Simulation summary

MgZn2CoTe4 in I-42m; r2SCAN meta-GGA; formation energy from the elements: -0.53 eV atom⁻¹
AuGaSiO5 in Pnma; r2SCAN meta-GGA; atomic volume: 11.5 Å3/atom
Th2BeSi in R3m; r2SCAN meta-GGA; shear modulus: 36 GPa; E-modulus: 91 GPa
Cr2SnSe5 in Cmc21; r2SCAN+U+rVV10; formation energy from the elements: -0.60 eV atom⁻¹
KCuTe in P63/mmc, temperature: 300; r2SCAN+rVV10; largest principal value of the r2SCAN BTE lattice thermal conductivity tensor at room temperature: 3.97 W m⁻¹ K⁻¹; mean κ_lat at room temperature with no phonon–isotope scattering (r2SCAN phonon BTE): 3.11 W m⁻¹ K⁻¹; four-phonon scattering fraction for heat-carrying modes at room temperature from the Boltzmann transport equation with r2SCAN: 13.0 %; mean free path above which phonons carry half of the heat at room temperature (Boltzmann transport, r²SCAN): 23.8 nm; a-axis lattice thermal conductivity at room temperature (r2SCAN, phonon BTE): 3.97 W m⁻¹ K⁻¹; BTE-calculated b-direction phonon thermal conductivity κ_ph at room temperature in r2SCAN: 3.97 W m⁻¹ K⁻¹
Al2GeSb2 in P21; r2SCAN+rVV10; density: 4.41 g/cm³; energy relative to competing phases: 47 meV per atom; cohesive energy: 3.57 eV atom⁻¹
MgGa2As2 in R-3m, start: HSE06; G₀W₀@HSE06 with spin-orbit coupling; classification margin from one-shot GW: 0.98 eV; signed inversion gap at the G0W0 level (negative when bands are inverted): 0.98 eV; persistent inversion energy in the single-shot GW approximation: 0.98 eV
ScSiBO5 in P21/c; r2SCAN meta-GGA; calculated smallest direct band-gap energy E_g,dir: 4.80 eV
LiCr2N3 in Imm2; DFT (PBEsol); density: 4.05 g/cm³; energy relative to competing phases: 125 meV per atom; Fermi-level density of states: 0.42 per eV per atom
SnCN2 in Pnma, ISPIN = 1; r2SCAN meta-GGA; density: 4.18 g/cm³; cohesive energy: 4.97 eV atom⁻¹
ScCo2Pt in P4mm; r2SCAN meta-GGA; density: 10.34 g/cm³; energy relative to competing phases: 114 meV per atom; cohesive energy: 5.34 eV atom⁻¹; Fermi-level density of states: 0.64 per eV per atom
Ag2CdGeTe4 in I-42m; r2SCAN+rVV10; bulk modulus K: 46 GPa
CaIr2O5 in Pnma; r2SCAN meta-GGA (remark: the magnetic order is undecided); magnetic moment per atom: 0.00 Bohr magnetons per atom
RuIr11 in P-1; r2SCAN meta-GGA; shear modulus: 243 GPa; E-modulus: 600 GPa
Mo7Si3 in P-1; r2SCAN meta-GGA; formation energy from the elements: -0.27 eV atom⁻¹
Si2Se3 in P1; r2SCAN+rVV10; atomic volume: 28.0 Å3/atom
CaSO4 in P-6, compare: structure; LDA against the same structure relaxed again; LDA energy above the lower-energy polymorph in the trial report: 454 meV per atom
Ca4Ga5As in Immm; r2SCAN meta-GGA; magnetic moment per atom: 0.00 Bohr magnetons per atom
MgSiO2(CO3) in P21; r2SCAN+rVV10; atomic volume: 10.4 Å3/atom
HfV2Co in Cm; r2SCAN meta-GGA; density: 9.71 g/cm³; energy relative to competing phases: 137 meV per atom; cohesive energy: 5.18 eV atom⁻¹; Fermi-level density of states: 0.94 per eV per atom
Zn4As2Se in P-4; r2SCAN+rVV10; atomic volume: 20.8 Å3/atom
2H α-In2Se3 in P63mc; r2SCANh; magnetic moment per atom: 0.00 Bohr magnetons per atom
Mg3CdPb2 in P-4m2; r2SCAN meta-GGA; formation energy from the elements: -0.09 eV atom⁻¹
rutile-type SiO2; the RPA on formation and cohesion (on r2SCAN's orbitals); E_coh (RPA): 6.07 eV atom⁻¹; compound formation energy from RPA total energies: -2.95 eV atom⁻¹; vs measured: cohesive energy = 1809.7 kJ/mol (stishovite, 298 K, enthalpy of atomisation from thermochemical data), formation enthalpy = -874.4 kJ/mol (stishovite, 298 K)